crystal of WS2 with tantalum doping of 10^20.4 per cm³, thermally annealed at 425 °C following 900 °C growth at anion share 0.3 under hydrogen at 10^−3.5 bar
functional: our DFT code (r²SCAN)
remark: hydrogen from H2 or its compound with the anion, whichever gives it the lower chemical potential
log₁₀ of the free-hole density nh in cm⁻³: 20.40
acceptor depth: 0.110 eV
log10 dopant solubility [cm^-3]: 20.69
dopant supersaturation: -0.185 eV

testibiopalladite (PdSbTe)
functional: r2SCAN
ΔEf: -0.4 eV per atom

C2Na2Pt (space group P-3m1, trigonal)
functional: r²SCAN+rVV10
ΔEf: -0.1 eV per atom

diamond NV⁻ colour centre with silicon in the cap position and strain components of +2%, +2% and 0%
functional: our DFT code (PBE, 216 sites)
D: 1825 MHz
ZFS parameter E: 274 MHz
a_iso(¹³C) at C1: 111 MHz
¹³C dipolar hyperfine coupling b at C1: 30.3 MHz

C6Ca2GaIr(0001) slab (space group P-6m2, hexagonal)
functional: r2SCAN
E_surf: 0.4 J m-2

cation-first junction between AlIn3As3Sb and underlying AlGa3Sb4 held at +1% strain
functional: PBEsol
abs(ε_barrier): 1.47 %

Al7Cu16Sc6 (space group Fm-3m, cubic)
functional: r2SCAN
total magnetic moment per atom: 0.0 Bohr magnetons per atom

CuGaO2:Mg ([Mg] = 10^20.5 cm⁻³, growth temperature 350 °C, anion share 0.5, Cu share 1)
functional: our DFT code (r²SCAN)
remark: an upper limit
log10 of the compensating charge density in cm⁻³: 12

YIrGe2 (space group Immm), (001) surface
functional: r2SCAN
r2SCAN E_ads(CH4, molecular): -0.26 eV

BiGd5Pd2 (space group I4/mcm, tetragonal)
functional: r2SCAN
ΔEf: -0.7 eV per atom

Na3NO4 (space group Pmn21)
functional: r2SCAN
ρ: 2.46 g cm⁻³
E_hull (compound itself excluded from the hull): 67 meV per atom
cohesive energy: 3.50 eV per atom

Br|Ge2|Br at −1% strain with 5×10¹² holes per cm²
functional: VASP (PBE, rigid bands)
energy-gap Stark shift: -6 meV
applied gate bias: -0.975 V
gate-stack CET: 1.53 nm

BaLiPt (space group Pnma, orthorhombic)
functional: r2SCAN
ρ: 7.51 g cm⁻³
E_hull (compound itself excluded from the hull): 13 meV per atom
cohesive energy: 3.73 eV per atom
density of states at the Fermi level: 0.32 per eV per atom

SiO2: α-quartz with 1 O and 3 H added, and 1 Si removed, structure 4ad7e1
functional: our DFT code (PBEsol)
energy relative to the initial configuration: -0.02 eV

La2PbRh2(010) slab (space group Cmmm, orthorhombic)
functional: PET-MAD, on structures that it relaxed and DFT didn't
remark: on the La side of (010), nearest to Rh
activation energy for dissociative chemisorption of N2(g) (ML potential energies and geometries): 0.59 eV
dissociation barrier of adsorbed N2 (MLIP, on MLIP-relaxed structures): 1.10 eV
transition-state energy for N2 dissociation (MLIP energies and geometries): 0.59 eV
co-adsorption energy of neighbouring N2 fragments from a machine-learning interatomic potential at its own optimised geometries: -0.66 eV

LaLu3Ir4 (space group P4/mmm), (001) surface
functional: r2SCAN
E_surf: 1.1 J m-2